Simulation summary

bare m-ZrO2(-111) surface, surface Zr atom (bonded to 6 O, and to C of the adsorbate; 1.3 Å below the adsorbate-free surface's top heavy atom; one of 3 alike) beside intact adsorbed MgCp2, adsorbed at a surface density of 0.75 × 10¹⁴ per cm²; r2SCAN+rVV10 (remark: partly dissociated, with a bond stretched by over 18%); distance from Zr to its nearest bonded O neighbour 2.08 Å; longest Zr–O bond length 2.27 Å; r(Zr_surf–C_ads) 2.61 Å